Computed values

Calculations on a (001) film of Ag (about 8 Å thick, with Co for the outermost Ag) with PBEsol yield a work function φ of 4.53 eV.
Calculations on a (010) thin film of PtNiSi2 (roughly 12 angstroms thick, using the ordered phase's crystallographic axes, outermost platinum atoms replaced by palladium) with PBEsol yield a work function φ of 4.43 eV.
Calculations on the (100) surface of ordered Ta0.5Nb0.5As0.5P0.5 (Imm2) (8.4 Å thick) with RPBE yield a work function φ of 4.24 eV.
Calculations on a (001) film of Ti3O5 (about 10 Å thick, with Hf for the outermost Ti) with PBEsol yield a work function φ of 2.62 eV.
With PBE, we obtain for the (001) surface of ordered NiGe0.5Si0.5 (P21) (4.7 Å thick) a work function φ of 4.53 eV.
With PBEsol, we obtain for the (100) surface of orthorhombic NiGe (Pnma) (8.0 Å film) a work function φ of 4.71 eV.
With r2SCAN, we obtain for the (100) surface of IrNiGaBi (Pmn21) (3.9 Å thick) a work function φ of 4.07 eV.
With PBEsol, we obtain for the (0001) surface of Li3Ag (P63/mmc) (4.6 Å film) a work function φ of 3.41 eV.
With PBE, we obtain for the (11-20) surface of HfZrC2 (R-3m) (5.0 Å film) a work function φ of 3.58 eV.
Calculations on a (0001) film of AuAg3 (about 9 Å thick) with PBE yield a work function φ of 4.51 eV.
Calculations on the (010) surface of ordered Hf0.8Zr0.2N (Immm) (9.0 Å thick) with r2SCAN yield a work function φ of 2.09 eV.
With RPBE, we obtain for a nanosheet of NbW2S3Se3 a work function φ of 5.34 eV.
Calculations on the (010) surface of V2TaMoC4 (C2/m) (6.0 Å film) with r2SCAN yield a work function φ of 4.26 eV.
Calculations on the (110) surface of MoB-type tungsten monoboride (4.4 Å thick) with PBE yield a work function φ of 4.66 eV.
With PBEsol, we obtain for a (001) thin film of sodium thallide (NaTl) (about 8 Å thick, with magnesium in place of the outermost sodium) a work function φ of 3.68 eV.
With LDA, we obtain for the (11-20) surface of rhombohedral antimony (R-3m) (17.5 Å thick) a work function φ of 4.63 eV. As measured, Sb (R-3m) has a work function of 4.55 eV (polycrystal, preferred literature value).
With PBEsol, we obtain for the (010) surface of FeNiB2 (Pmn21) (15.3 Å film) (remark: doubtful) a work function φ of 4.51 eV.
Calculations on a (110) film of Fe (about 11 Å thick) with PBEsol (remark: doubtful) yield a work function φ of 4.53 eV.
With PBEsol, we obtain for the (101) surface of cobalt distannide (CoSn2) (I4/mcm) (10.2 Å thick) a work function φ of 4.39 eV.
Calculations on a (10-11) film of LaGa2 (about 9 Å thick, with Li for the outermost Ga) with PBE yield a work function φ of 2.84 eV.
Calculations on the (100) surface of NaAlGe (P4/nmm) (8.3 Å thick) with PBEsol yield a work function φ of 3.26 eV.
With vdW-DF-cx, we obtain for the (0001) surface of Cu3Sn (P63/mmc) (6.4 Å thick) a work function φ of 4.58 eV.
Calculations on the (110) surface of Ni3Al4 (C2/m) (10.8 Å film) with PBEsol yield a work function φ of 4.35 eV.
Calculations on the (101) surface of CuAl2-type chromium diantimonide (I4/mcm) (8.5 Å thick) with PBEsol yield a work function φ of 4.37 eV.